Computed values

HSE06 with spin–orbit coupling gives electrons in HfTiO4 (space group I41md) a maximum PF/τ at 300 K of 35 ×10¹⁰ W/(m K² s), a maximum PF/τ at 600 K of 51 ×10¹⁰ W/(m K² s) and a maximum PF/τ at 900 K of 54 ×10¹⁰ W/(m K² s).
HSE06 hybrid DFT gives Sr4Mn3O8Cl2 (space group I4/mmm) a high-frequency dielectric constant ε<sub>∞</sub> of 4.70, an index of refraction of 2.17, a Δn of 0.081, a sub-bandgap reflectance of 0.136 and an α<sub>e</sub> of 31.8 Å³ per formula unit.
r2SCAN meta-GGA gives monoclinic ytterbium tantalate (space group P2/c) a √⟨u²⟩ per Cartesian component for Yb at 298 K of 0.062 Å, a √⟨u²⟩ per Cartesian component for Ta at 298 K of 0.056 Å and a √⟨u²⟩ per Cartesian component for O at 298 K of 0.076 Å.
r2SCAN meta-GGA gives cubic ZnAlCr<sub>4</sub>S<sub>8</sub> (zinc aluminum chromium sulfide) (space group F-43m) (300 K) a frequency below which phonons contribute 50% of κ<sub>L</sub> in 100 nm grains of 79 cm⁻¹ and a frequency below which phonons contribute 90% of κ<sub>L</sub> in 100 nm grains of 207 cm⁻¹.